Relaxed structures from a DFT study of these cases:
- tricarbonyl(2,3-dimethylbutadiene)ruthenium adsorbed on bare NiAl(110)
- the reaction Ru(dmbd)(CO)3 → Ru(dmbd)(CO)2* + CO* (Ru(dmbd)(CO)3 = tricarbonyl(2,3-dimethylbutadiene)ruthenium) on bare NiAl(110)
- the reaction Ru(dmbd)(CO)3 → C9H9O3Ru* + H* (by C-H scission; Ru(dmbd)(CO)3 = tricarbonyl(2,3-dimethylbutadiene)ruthenium) on bare NiAl(110)

They can include metastable forms and reference structures, such as a clean host or a free molecule. Learned potentials proposed many of the starting structures, and made any amorphous part.

A slab (Al32C9H10Ni32O3Ru), relaxed in r2SCAN+rVV10 with the first 32 atoms held:
87
Lattice="11.4299 0 0 -5.7149 8.0822 0 0 0 27.5" pbc="T T F"
Al 1.429 0 6
Al 4.286 0 6
Al 7.144 0 6
Al 10.001 0 6
Ni 0 2.021 6
Ni 2.858 2.021 6
Ni 5.715 2.021 6
Ni 8.572 2.021 6
Al -1.429 4.041 6
Al 1.429 4.041 6
Al 4.286 4.041 6
Al 7.144 4.041 6
Ni -2.858 6.062 6
Ni 0 6.062 6
Ni 2.858 6.062 6
Ni 5.715 6.062 6
Ni 0 0 8.021
Ni 2.858 0 8.021
Ni 5.715 0 8.021
Ni 8.572 0 8.021
Al -1.429 2.021 8.021
Al 1.429 2.021 8.021
Al 4.286 2.021 8.021
Al 7.144 2.021 8.021
Ni -2.858 4.041 8.021
Ni 0 4.041 8.021
Ni 2.858 4.041 8.021
Ni 5.715 4.041 8.021
Al -4.286 6.062 8.021
Al -1.429 6.062 8.021
Al 1.429 6.062 8.021
Al 4.286 6.062 8.021
Al 4.282 -0.001 9.999
Ni 2.876 2.031 9.994
Ni 5.693 2.039 9.986
Al -1.436 4.016 10.004
Al 1.427 4.035 10.019
Al 7.146 4.03 10.006
Al 4.293 4.064 10.006
Ni -2.842 6.053 9.98
Ni -0.006 6.053 10.022
Al 1.406 8.081 10.033
Al 1.439 0.003 10.051
Ni -0.002 1.98 10.08
Ni 8.584 1.965 10.093
Ni 2.834 6.086 10.099
Ni 5.73 6.093 10.053
Al 4.301 8.07 10.103
Ni 2.929 0.003 11.925
Ni 5.633 0.005 11.907
Ni -0.048 3.987 11.904
Ni 8.581 3.996 11.905
Ni 2.901 4.067 11.903
Ni 5.706 4.065 11.92
Ni 8.383 0.003 12.078
Al 1.51 2.109 12.074
Al 4.289 2.05 12.144
Al 7.057 2.066 12.081
Al -4.206 5.979 12.051
Al -1.451 6.022 12.12
Al 4.323 6.074 12.102
Ni 0.275 0.016 12.233
Al 9.995 1.966 12.186
Al 1.313 5.945 12.197
C 2.401 7.327 13.69
C -4.908 7.972 13.924
O 1.618 6.475 14.122
H -1.378 3.07 14.247
Ru 4.202 7.978 14.35
C 9.657 2.179 14.735
O -4.163 7.846 14.822
H 8.586 2.245 14.89
C 4.62 6.233 14.881
H 0.811 2.73 15.078
O 4.864 5.255 15.436
C -0.914 1.641 15.742
H 7.93 0.782 15.989
C 0.412 2.282 15.992
C 8.727 0.065 16.151
H 1.151 1.604 16.406
C 10.052 0.51 16.469
H 2.68 7.214 16.592
H 0.258 3.102 16.701
H -5.22 7.788 17.192
C 5.175 7.911 17.509
H 4.767 6.93 17.748
H 10.885 0.425 18.426

A slab (Al32C9H10Ni32O3Ru), relaxed in r2SCAN+rVV10 with the first 32 atoms held:
87
Lattice="11.4299 0 0 -5.7149 8.0822 0 0 0 27.5" pbc="T T F"
Al 1.429 0 6
Al 4.286 0 6
Al 7.144 0 6
Al 10.001 0 6
Ni 0 2.021 6
Ni 2.858 2.021 6
Ni 5.715 2.021 6
Ni 8.572 2.021 6
Al -1.429 4.041 6
Al 1.429 4.041 6
Al 4.286 4.041 6
Al 7.144 4.041 6
Ni -2.858 6.062 6
Ni 0 6.062 6
Ni 2.858 6.062 6
Ni 5.715 6.062 6
Ni 0 0 8.021
Ni 2.858 0 8.021
Ni 5.715 0 8.021
Ni 8.572 0 8.021
Al -1.429 2.021 8.021
Al 1.429 2.021 8.021
Al 4.286 2.021 8.021
Al 7.144 2.021 8.021
Ni -2.858 4.041 8.021
Ni 0 4.041 8.021
Ni 2.858 4.041 8.021
Ni 5.715 4.041 8.021
Al -4.286 6.062 8.021
Al -1.429 6.062 8.021
Al 1.429 6.062 8.021
Al 4.286 6.062 8.021
Al 1.426 0.005 10.009
Al 4.287 0.025 10.015
Al 7.144 0.008 10.009
Ni -0.018 2.005 9.994
Ni 8.593 2.006 9.99
Al -1.426 4.04 10
Al 1.419 4.04 10.047
Al 7.153 4.04 10.048
Ni -2.839 6.071 9.985
Ni -0.015 6.069 9.982
Al 4.286 8.062 10.015
Ni 2.865 2.064 10.091
Ni 5.701 2.065 10.097
Al 4.285 4.045 10.126
Ni 2.859 6.028 10.064
Ni 5.709 6.027 10.066
Ni 2.876 0.042 11.91
Ni 5.699 0.051 11.914
Ni -2.774 4.046 11.917
Ni -0.075 4.046 11.919
Ni 5.686 8.045 11.926
Ni 2.881 8.052 11.925
Al -4.206 6.148 12.044
Al 1.349 6.156 12.047
Al 1.345 1.945 12.073
Al 7.232 1.964 12.062
Al 10.001 1.99 12.145
Al 4.279 6.033 12.144
Al -1.427 6.108 12.129
Al 4.277 2.081 12.214
Ni 2.594 4.053 12.202
Ni 5.964 4.053 12.2
C 2.074 4.228 13.918
C 6.4 4.37 13.924
H 4.708 0.929 14.231
Ru 4.264 4.054 14.377
O 1.202 4.389 14.691
O 7.204 4.682 14.728
H 6.918 1.445 14.847
C 4.273 1.775 14.764
C 4.287 5.86 14.881
H 3.241 1.588 15.039
O 4.294 6.859 15.455
C 5.181 2.402 15.676
C 6.581 1.894 15.784
H 7.297 2.649 16.097
H 2.588 2.973 16.219
C 3.312 3.771 16.313
H 6.582 1.09 16.528
C 4.696 3.477 16.474
H 2.924 4.659 16.798
H 6.554 4.444 17.02
C 5.566 4.238 17.427
H 5.096 5.183 17.698
H 5.69 3.653 18.343

A slab (Al32C9H10Ni32O3Ru), relaxed in r2SCAN+rVV10 with the first 32 atoms held:
87
Lattice="11.4299 0 0 -5.7149 8.0822 0 0 0 27.5" pbc="T T F"
Al 1.429 0 6
Al 4.286 0 6
Al 7.144 0 6
Al 10.001 0 6
Ni 0 2.021 6
Ni 2.858 2.021 6
Ni 5.715 2.021 6
Ni 8.572 2.021 6
Al -1.429 4.041 6
Al 1.429 4.041 6
Al 4.286 4.041 6
Al 7.144 4.041 6
Ni -2.858 6.062 6
Ni 0 6.062 6
Ni 2.858 6.062 6
Ni 5.715 6.062 6
Ni 0 0 8.021
Ni 2.858 0 8.021
Ni 5.715 0 8.021
Ni 8.572 0 8.021
Al -1.429 2.021 8.021
Al 1.429 2.021 8.021
Al 4.286 2.021 8.021
Al 7.144 2.021 8.021
Ni -2.858 4.041 8.021
Ni 0 4.041 8.021
Ni 2.858 4.041 8.021
Ni 5.715 4.041 8.021
Al -4.286 6.062 8.021
Al -1.429 6.062 8.021
Al 1.429 6.062 8.021
Al 4.286 6.062 8.021
Al 7.144 0 10.039
Al 10 0 10.039
Ni -0.002 2.02 10.009
Ni 2.859 2.02 10.013
Ni 5.716 2.021 10.011
Ni 8.573 2.021 10.012
Al -1.428 4.041 10.041
Al 1.427 4.041 10.037
Al 4.287 4.043 10.038
Al 7.145 4.042 10.039
Ni -2.856 6.059 10.008
Ni 0 6.06 10.01
Ni 2.856 6.062 10.012
Ni 5.715 6.061 10.008
Al -4.286 8.081 10.039
Al -1.428 8.081 10.037
Ni -0.002 0.002 11.941
Ni 2.863 0.008 11.941
Ni 5.714 0.004 11.94
Ni 8.571 0.001 11.945
Ni -2.857 4.043 11.945
Ni 0.003 4.043 11.947
Ni 2.855 4.044 11.942
Ni 5.716 4.044 11.942
Al -1.428 2.022 12.135
Al 1.425 2.026 12.122
Al 4.291 2.033 12.132
Al 7.146 2.023 12.132
Al -4.285 6.063 12.128
Al -1.428 6.063 12.138
Al 1.426 6.065 12.138
Al 4.288 6.064 12.131
H 2.447 0.318 14.641
H 4.276 1.029 14.654
H 0.454 3.532 15.129
H 3.501 4.737 15.094
C 1.874 0.773 15.443
C 4.381 1.786 15.427
H 0.891 0.333 15.577
H 5.395 2.151 15.551
C 1.994 2.181 15.716
C 3.318 2.713 15.706
C 0.79 3.015 16.036
C 3.613 4.149 16.013
H -0.032 2.386 16.376
H 4.642 4.266 16.352
H 0.982 3.773 16.794
H 2.946 4.571 16.763
O -1.316 6.289 17.005
C -1.754 7.342 17.11
Ru 3.237 1.031 17.156
C 1.852 0.766 18.445
C 4.422 1.818 18.436
O 0.993 0.612 19.186
O 5.146 2.313 19.172

A slab (Al32C9H10Ni32O3Ru), relaxed in r2SCAN+rVV10 with the first 32 atoms held:
87
Lattice="11.4299 0 0 -5.7149 8.0822 0 0 0 27.5" pbc="T T F"
Al 1.429 0 6
Al 4.286 0 6
Al 7.144 0 6
Al 10.001 0 6
Ni 0 2.021 6
Ni 2.858 2.021 6
Ni 5.715 2.021 6
Ni 8.572 2.021 6
Al -1.429 4.041 6
Al 1.429 4.041 6
Al 4.286 4.041 6
Al 7.144 4.041 6
Ni -2.858 6.062 6
Ni 0 6.062 6
Ni 2.858 6.062 6
Ni 5.715 6.062 6
Ni 0 0 8.021
Ni 2.858 0 8.021
Ni 5.715 0 8.021
Ni 8.572 0 8.021
Al -1.429 2.021 8.021
Al 1.429 2.021 8.021
Al 4.286 2.021 8.021
Al 7.144 2.021 8.021
Ni -2.858 4.041 8.021
Ni 0 4.041 8.021
Ni 2.858 4.041 8.021
Ni 5.715 4.041 8.021
Al -4.286 6.062 8.021
Al -1.429 6.062 8.021
Al 1.429 6.062 8.021
Al 4.286 6.062 8.021
Al 1.431 0.012 10.006
Al 4.279 0.025 10.005
Al 7.142 0.007 10.018
Ni -0.022 2.003 9.986
Ni 8.591 2.01 9.993
Al -1.433 4.042 9.999
Al 1.406 4.043 10.033
Ni -2.842 6.07 9.98
Ni -0.006 6.07 10.021
Al 4.293 8.06 10.006
Ni 2.869 2.077 10.094
Ni 5.712 2.062 10.082
Al 7.153 4.039 10.052
Al 4.301 4.054 10.103
Ni 2.834 6.037 10.099
Ni 5.73 6.032 10.053
Ni 2.866 0.045 11.904
Ni 5.668 0.055 11.903
Ni -2.785 4.04 11.924
Ni -0.081 4.037 11.907
Ni 2.9 8.058 11.902
Ni 5.706 8.059 11.919
Al 7.226 1.935 12.073
Al 1.342 1.976 12.081
Al 10.004 1.992 12.144
Ni 2.667 4.038 12.077
Al -4.205 6.145 12.051
Al -1.45 6.103 12.12
Al 4.323 6.051 12.101
Al 4.28 2.076 12.19
Ni 5.989 4.028 12.232
Al 1.313 6.18 12.195
C 2.399 4.797 13.686
C 6.506 4.16 13.931
O 1.619 5.649 14.121
H 4.38 0.972 14.24
Ru 4.204 4.142 14.349
C 3.965 1.858 14.722
O 7.258 4.294 14.823
H 2.895 1.768 14.875
C 4.614 5.887 14.887
H 6.558 1.347 15.089
O 4.859 6.864 15.443
C 4.808 2.404 15.74
C 6.139 1.778 16.002
H 2.209 3.228 15.961
C 2.995 3.954 16.137
H 6.863 2.462 16.435
C 4.322 3.524 16.468
H 2.646 4.881 16.576
H 5.987 0.947 16.699
H 6.175 4.357 17.209
C 5.14 4.213 17.518
H 4.713 5.185 17.761
H 5.14 3.611 18.431

A slab (Al32C9H10Ni32O3Ru), relaxed in r2SCAN+rVV10 with the first 32 atoms held:
87
Lattice="11.4299 0 0 -5.7149 8.0822 0 0 0 27.5" pbc="T T F"
Al 1.429 0 6
Al 4.286 0 6
Al 7.144 0 6
Al 10.001 0 6
Ni 0 2.021 6
Ni 2.858 2.021 6
Ni 5.715 2.021 6
Ni 8.572 2.021 6
Al -1.429 4.041 6
Al 1.429 4.041 6
Al 4.286 4.041 6
Al 7.144 4.041 6
Ni -2.858 6.062 6
Ni 0 6.062 6
Ni 2.858 6.062 6
Ni 5.715 6.062 6
Ni 0 0 8.021
Ni 2.858 0 8.021
Ni 5.715 0 8.021
Ni 8.572 0 8.021
Al -1.429 2.021 8.021
Al 1.429 2.021 8.021
Al 4.286 2.021 8.021
Al 7.144 2.021 8.021
Ni -2.858 4.041 8.021
Ni 0 4.041 8.021
Ni 2.858 4.041 8.021
Ni 5.715 4.041 8.021
Al -4.286 6.062 8.021
Al -1.429 6.062 8.021
Al 1.429 6.062 8.021
Al 4.286 6.062 8.021
Al 1.422 0.008 10.011
Al 7.147 0.003 10.017
Al 10.016 0.025 10.006
Ni 2.872 2.012 9.978
Ni 5.694 2.017 9.989
Al 4.291 4.046 10
Al 1.449 4.052 10.036
Ni 2.868 6.078 10.035
Ni 5.701 6.078 9.986
Al -1.44 8.063 10.008
Ni 0.003 2.078 10.071
Ni 8.574 2.056 10.052
Al 7.136 4.042 10.056
Al -1.443 4.053 10.098
Ni -2.867 6.029 10.074
Ni 0.013 6.041 10.104
Ni -0.009 0.043 11.931
Ni 8.628 0.046 11.908
Ni 2.937 4.031 11.904
Ni 5.647 4.04 11.925
Ni -2.863 8.059 11.91
Ni -0.04 8.06 11.893
Al 7.07 1.932 12.047
Al -1.42 2.042 12.12
Al 1.511 1.973 12.087
Al 4.282 1.989 12.138
Ni 0.168 4.028 12.075
Al -1.468 6.048 12.15
Al 4.311 6.095 12.128
Al 7.06 6.117 12.07
Ni 8.342 4.018 12.222
Al 1.533 6.175 12.189
C 0.482 4.755 13.69
C 7.962 3.574 13.923
O 1.286 5.601 14.098
H -2.279 7.092 14.329
Ru -1.333 4.149 14.405
C -1.024 2.331 14.841
O 7.246 3.133 14.75
C -1.688 6.362 14.876
H -4.355 6.181 15.046
H -0.695 6.725 15.12
O -0.789 1.352 15.401
C -2.438 5.573 15.802
C -3.898 5.839 15.977
H 0.251 5.407 16.209
C -0.334 4.501 16.297
H 6.974 4.985 16.35
C -1.744 4.566 16.533
H 0.203 3.669 16.741
H -4.001 6.661 16.694
H 8.039 3.282 17.098
C -2.435 3.634 17.482
H -1.806 2.771 17.694
H -2.619 4.152 18.428

A slab (Al32C9H10Ni32O3Ru), relaxed in r2SCAN+rVV10 with the first 32 atoms held:
87
Lattice="11.4299 0 0 -5.7149 8.0822 0 0 0 27.5" pbc="T T F"
Al 1.429 0 6
Al 4.286 0 6
Al 7.144 0 6
Al 10.001 0 6
Ni 0 2.021 6
Ni 2.858 2.021 6
Ni 5.715 2.021 6
Ni 8.572 2.021 6
Al -1.429 4.041 6
Al 1.429 4.041 6
Al 4.286 4.041 6
Al 7.144 4.041 6
Ni -2.858 6.062 6
Ni 0 6.062 6
Ni 2.858 6.062 6
Ni 5.715 6.062 6
Ni 0 0 8.021
Ni 2.858 0 8.021
Ni 5.715 0 8.021
Ni 8.572 0 8.021
Al -1.429 2.021 8.021
Al 1.429 2.021 8.021
Al 4.286 2.021 8.021
Al 7.144 2.021 8.021
Ni -2.858 4.041 8.021
Ni 0 4.041 8.021
Ni 2.858 4.041 8.021
Ni 5.715 4.041 8.021
Al -4.286 6.062 8.021
Al -1.429 6.062 8.021
Al 1.429 6.062 8.021
Al 4.286 6.062 8.021
Al 1.427 0.006 10.01
Al 4.287 0.026 10.015
Al 7.144 0.008 10.009
Ni -0.018 2.005 9.994
Ni 8.593 2.006 9.991
Al -1.427 4.04 10
Al 1.42 4.04 10.047
Al 7.153 4.04 10.047
Ni -2.839 6.071 9.984
Ni -0.016 6.07 9.982
Al 4.286 8.062 10.016
Ni 2.865 2.065 10.092
Ni 5.701 2.065 10.098
Al 4.286 4.046 10.126
Ni 2.86 6.029 10.062
Ni 5.71 6.027 10.066
Ni 2.875 0.044 11.911
Ni 5.697 0.051 11.913
Ni -2.774 4.047 11.917
Ni -0.076 4.046 11.918
Ni 5.687 8.047 11.927
Ni 2.882 8.052 11.925
Al -4.206 6.149 12.043
Al 1.349 6.157 12.044
Al 1.345 1.949 12.076
Al 7.231 1.963 12.063
Al 10.001 1.991 12.145
Al 4.28 6.034 12.144
Al -1.428 6.109 12.129
Al 4.277 2.082 12.215
Ni 2.597 4.057 12.2
Ni 5.966 4.053 12.2
C 2.09 4.284 13.917
C 6.412 4.362 13.921
H 4.714 0.934 14.229
Ru 4.264 4.059 14.375
O 1.221 4.5 14.68
O 7.214 4.665 14.73
C 4.272 1.779 14.758
H 6.92 1.449 14.869
C 4.31 5.863 14.884
H 3.239 1.587 15.027
O 4.333 6.861 15.46
C 5.171 2.406 15.679
C 6.571 1.9 15.801
H 7.282 2.657 16.12
H 2.573 2.972 16.201
C 3.296 3.77 16.303
H 6.565 1.098 16.548
C 4.679 3.478 16.475
H 2.902 4.657 16.784
H 6.527 4.457 17.028
C 5.541 4.24 17.433
H 5.063 5.179 17.709
H 5.669 3.651 18.346

A slab (Al32C9H10Ni32O3Ru), relaxed in r2SCAN+rVV10 with the first 32 atoms held:
87
Lattice="11.4299 0 0 -5.7149 8.0822 0 0 0 27.5" pbc="T T F"
Al 1.429 0 6
Al 4.286 0 6
Al 7.144 0 6
Al 10.001 0 6
Ni 0 2.021 6
Ni 2.858 2.021 6
Ni 5.715 2.021 6
Ni 8.572 2.021 6
Al -1.429 4.041 6
Al 1.429 4.041 6
Al 4.286 4.041 6
Al 7.144 4.041 6
Ni -2.858 6.062 6
Ni 0 6.062 6
Ni 2.858 6.062 6
Ni 5.715 6.062 6
Ni 0 0 8.021
Ni 2.858 0 8.021
Ni 5.715 0 8.021
Ni 8.572 0 8.021
Al -1.429 2.021 8.021
Al 1.429 2.021 8.021
Al 4.286 2.021 8.021
Al 7.144 2.021 8.021
Ni -2.858 4.041 8.021
Ni 0 4.041 8.021
Ni 2.858 4.041 8.021
Ni 5.715 4.041 8.021
Al -4.286 6.062 8.021
Al -1.429 6.062 8.021
Al 1.429 6.062 8.021
Al 4.286 6.062 8.021
Al 1.459 0.008 10.038
Al 4.281 0 9.999
Al 7.13 0.007 10.005
Ni -0.013 1.994 10.044
Ni 2.883 2.008 10.037
Ni 5.707 2.037 9.968
Al -1.432 4.031 9.994
Al 1.423 4.031 10.017
Al 7.152 4.05 10.015
Al 4.286 4.068 9.988
Ni 0.001 6.058 10.022
Ni 8.578 2.003 10.06
Ni -2.851 6.085 10.068
Ni 2.819 6.075 10.089
Ni 5.747 6.09 10.102
Al 4.281 8.075 10.082
Ni 5.676 0.014 11.869
Ni -2.822 4.007 11.907
Ni -0.044 3.999 11.909
Ni 2.876 4.058 11.892
Ni 5.694 4.07 11.88
Ni 0.167 0.033 12.021
Ni 8.358 0.027 12.025
Ni 2.968 0.047 12.074
Al 1.452 2.094 12.079
Al 4.333 2.107 12.078
Al 7.077 2.084 12.093
Al -1.407 6.002 12.087
Al 4.266 6.082 12.109
Al 9.994 1.978 12.21
Al -4.201 5.97 12.241
Al 1.323 5.967 12.25
C 5.817 7.177 13.667
C 2.568 7.304 13.706
C 3.163 0.126 13.803
Ru 9.957 0.103 14.084
O 6.669 6.345 14.067
O 1.752 6.458 14.114
H 9.299 3.007 14.779
O 3.324 0.182 14.943
H 0.188 3.246 15.018
C 9.309 2.014 15.215
H 1.231 1.895 15.488
H 8.353 1.675 15.595
C -0.898 1.542 15.736
C 0.312 2.428 15.728
C 3.701 7.493 16.12
C 10.595 0.185 16.213
H 3.78 6.43 16.318
H 2.725 7.917 16.317
H -4.39 8.044 16.307
H 0.439 2.869 16.723
H 6.119 6.596 16.709
C -5.296 7.682 16.785
H -5.243 7.943 17.847

A slab (Al32C9H10Ni32O3Ru), relaxed in r2SCAN+rVV10 with the first 32 atoms held:
87
Lattice="11.4299 0 0 -5.7149 8.0822 0 0 0 27.5" pbc="T T F"
Al 1.429 0 6
Al 4.286 0 6
Al 7.144 0 6
Al 10.001 0 6
Ni 0 2.021 6
Ni 2.858 2.021 6
Ni 5.715 2.021 6
Ni 8.572 2.021 6
Al -1.429 4.041 6
Al 1.429 4.041 6
Al 4.286 4.041 6
Al 7.144 4.041 6
Ni -2.858 6.062 6
Ni 0 6.062 6
Ni 2.858 6.062 6
Ni 5.715 6.062 6
Ni 0 0 8.021
Ni 2.858 0 8.021
Ni 5.715 0 8.021
Ni 8.572 0 8.021
Al -1.429 2.021 8.021
Al 1.429 2.021 8.021
Al 4.286 2.021 8.021
Al 7.144 2.021 8.021
Ni -2.858 4.041 8.021
Ni 0 4.041 8.021
Ni 2.858 4.041 8.021
Ni 5.715 4.041 8.021
Al -4.286 6.062 8.021
Al -1.429 6.062 8.021
Al 1.429 6.062 8.021
Al 4.286 6.062 8.021
Al 1.447 0.023 10.011
Al 4.271 0.021 9.975
Al 7.131 0.019 10.019
Ni -0.009 2.016 9.982
Ni 8.583 2.023 9.985
Al -1.43 4.031 9.987
Al 1.425 4.045 10.029
Al 7.138 4.036 10.041
Ni -2.837 6.064 9.98
Ni -0.013 6.07 10.017
Al 4.299 8.076 10.006
Ni 5.667 2.055 10.132
Al 4.296 4.068 10.13
Ni 5.725 6.044 10.052
Ni 2.844 6.062 10.088
Ni 2.907 2.073 10.165
Ni 0.01 0.002 11.911
Ni 2.897 0.011 11.936
Ni 5.623 0.029 11.909
Ni 8.612 0.005 11.882
Ni -2.795 4.03 11.906
Ni -0.073 4.032 11.895
Al -4.213 6.153 12.034
Al 1.348 1.998 12.071
Al 7.214 1.958 12.054
Al 10.004 1.997 12.139
Ni 2.658 4.113 12.084
Al -1.451 6.023 12.078
Al 4.328 6.098 12.137
Ni 5.993 4.089 12.209
Al 1.317 6.191 12.154
Al 4.292 2.065 12.315
H -1.411 7.739 12.872
C 2.426 4.948 13.691
C 6.458 4.275 13.943
O 1.593 5.77 14.09
C 3.883 2.183 14.245
Ru 4.242 4.392 14.324
H 2.818 2.146 14.486
H 6.378 1.247 14.583
O 7.267 4.391 14.789
C 4.651 6.102 15.012
C 4.746 2.405 15.363
C 6.038 1.672 15.529
O 4.856 7.06 15.613
H 2.208 3.393 15.821
H 6.835 2.263 15.975
C 3.06 4.004 16.1
H 5.839 0.818 16.187
C 4.343 3.403 16.31
H 2.807 4.859 16.717
H 6.264 3.951 17.138
C 5.226 3.835 17.443
H 4.878 4.78 17.86
H 5.191 3.085 18.24
